Within r2SCAN, a (010) slab of Y-Mg-Pd compound YMg11Pd (C2/m, #12) (outermost layer 2 Mg, subsurface 2 Mg and 2 Mg and, on the other side, outermost layer 2 Mg, subsurface 2 Mg and YMgPd) is found to have a mean E_surf of 0.88 J m⁻² and an azimuthally averaged mean surface stress (tensile > 0) of 0.3 N/m.
The (0001) surface of Zr5Sn3S (P63/mcm) (ending in Zr2S over Zr3Sn3 and, on the other side, ending in Zr3Sn3 over Zr2S) was studied in r2SCAN, where its mean E_surf equals 1.56 J m⁻² and its azimuthally averaged mean surface stress (tensile > 0) equals 1.1 N/m.
A (010) slab of yttrium rhodium boride Y2RhB10 (Pbam, #55) (outermost layer B, subsurface Rh and, on the other side, outermost layer 2 B, subsurface Y) was studied in r2SCAN, where its mean E_surf equals 2.38 J m⁻² and its azimuthally averaged mean surface stress (tensile > 0) equals 1.2 N/m.
Within r2SCAN, a (110) slab of Eu-Ag compound Eu3Ag2 (P4/mbm, #127) (outermost layer 2 Eu, subsurface Eu and, on the other side, outermost layer Eu, subsurface Ag) is found to have a mean E_surf of 0.67 J m⁻² and an azimuthally averaged mean surface stress (tensile > 0) of 0.6 N/m.
Within r2SCAN, a (10-11) slab of vanadium gallium carbide V4GaC3 (P63/mmc, #194) (outermost layer V, subsurface C (out of VC), Ga (out of VGa), V (out of VGa), V, V, C, C, VC, VGa, C, V (out of VGa) and V and, on the other side, outermost layer Ga (out of VGa), subsurface V, V, C, VC, Ga (out of VGa), C, V (out of VGa), V, V (out of VC), V, C, C, C and VC) is found to have a mean E_surf of 2.29 J m⁻² and an azimuthally averaged mean surface stress (tensile > 0) of 3.6 N/m.
Within r2SCAN, a (112) slab of Ba-Pt-Ga compound BaPtGa3 (I4mm, #107) (outermost layer Pt, subsurface BaGa2 and, on the other side, outermost layer Ga, subsurface BaGa2) is found to have a mean E_surf of 0.79 J m⁻² and an azimuthally averaged mean surface stress (tensile > 0) of 0.6 N/m.
The (02-21) surface of Fe3Al13 (R3c) (ending in FeAl2 over Al and Fe and, on the other side, ending in Al over Fe) was studied in r2SCAN, where its mean E_surf equals 1.52 J m⁻² and its azimuthally averaged mean surface stress (tensile > 0) equals 2.2 N/m.
A (100) slab of titanium nickel aluminum nitride Ti3NiAl2N (Fd-3m, #227) (outermost layer Ti, subsurface 2 Al and, on the other side, outermost layer 4 Ti, subsurface Ti) was studied in r2SCAN, where its mean E_surf equals 2.55 J m⁻² and its azimuthally averaged mean surface stress (tensile > 0) equals 0.9 N/m.
Within r2SCAN, a (310) slab of titanium cobalt boride Ti3Co5B2 (P4/mbm, #127) (outermost layer a half layer of Co, subsurface 2 Co, 2 Co, CoB, Ti, Ti, Ti2Co2B2, Ti, Ti, CoB, 2 Co, 2 Co, 2 Co and CoB and, on the other side, outermost layer a half layer of Co, subsurface CoB, Ti, Ti, Ti2Co2B2, Ti, Ti, CoB, 2 Co, 2 Co, 2 Co, CoB, Ti, Ti, Ti2Co2B2, Ti, Ti, CoB, 2 Co and 2 Co) is found to have a mean E_surf of 2.99 J m⁻² and an azimuthally averaged mean surface stress (tensile > 0) of 2.2 N/m.
Within r2SCAN, the (103) surface of YMnRuSi2 (I-4m2) (ending in Mn over Si and, on the other side, ending in Ru over Si) is found to have a mean E_surf of 1.79 J m⁻² and an azimuthally averaged mean surface stress (tensile > 0) of 0.7 N/m.
A (111) slab of Sr-In compound SrIn (Fdd2, #43) (outermost layer Sr, subsurface Sr and 2 In and, on the other side, outermost layer In, subsurface Sr and In) was studied in r2SCAN, where its mean E_surf equals 0.58 J m⁻² and its azimuthally averaged mean surface stress (tensile > 0) equals 0.5 N/m.
A (100) slab of Y-Cr-Al compound YCr2Al20 (Fd-3m, #227) (outermost layer 4 Al, subsurface Al and, on the other side, outermost layer 2 Al, subsurface YAl4) was studied in r2SCAN, where its mean E_surf equals 1.11 J m⁻² and its azimuthally averaged mean surface stress (tensile > 0) equals 2.6 N/m.